First-principles data

Q: What does r²SCAN+rVV10 give for Al7 O48 Si16 Tl1 (space group P1)?
A: The volume is 12.3 Å³ per atom.

Task: estimate the DFT (r2SCAN) result for La3IrPt (space group R3).
Answer: largest atomic moment 0.03 μB, magnetisation 0.02 T and size of the spin polarisation at Fermi level 1 %

Task: estimate the DFT (r2SCAN) result for chromium dissolved at low concentration in Cr1 Mo24 W7 (space group Fm-3m) (remark: with the Cr on Mo).
Answer: heat of solution of the dopant 0.60 eV, heat of solution of the dopant at saturation 0.60 eV, change of volume by one atom of the dopant -3.8 Å³ and binding energy of the dopant with a vacancy 0.04 eV

Task: estimate the DFT (r2SCAN) result for Ba3 Mg1 O8 Si2 (space group P-3).
Answer: density 5.18 g/cm³, energy above competing phases 3 meV/atom and cohesive energy 6.07 eV/atom

Q: What does r²SCANh give for TlGa28Al3O48 (space group P1)?
A: The energy of formation is -2.17 eV per atom.

Q: What does DFT (r2SCAN) give for Ru63 Sn1 (space group Fmm2)?
A: The volume is 13.6 Å³ per atom.

Q: What does hybrid DFT (HSE06) give for ordered ZnSnSb0.5As1.5 (space group C2)?
A: The calculated band gap is 0.51 eV.

Task: estimate the DFT (r2SCAN) result for orthorhombic YInO3.
Answer: bulk modulus 165 GPa

Q: What does DD-RSH-CAM with spin-orbit coupling give for Ga1 Sb1 Te1 Zn1 (space group Pmn21)?
A: The calculated band gap is 1.42 eV.

Q: What does DFT (r2SCAN) give for a neutral Y vacancy in Gd3 O12 Y5 (space group P1) (yttrium-rich environment)?
A: The defect formation energy is 13.68 eV.

Q: What does band alignment in G0W0 (on r²SCAN's bands) give for the (111) surface of Sc3GaO6 (space group Ia-3)?
A: The ionisation energy by G0W0 at the most stable face is 8.00 eV and the electron affinity by G0W0 is 3.00 eV.

Task: estimate the DFT (r2SCAN) result for a (102) slab of chalcopyrite-ordered In0.5Ga0.5As.
Answer: adsorption energy of whole H2O in r2SCAN -0.81 eV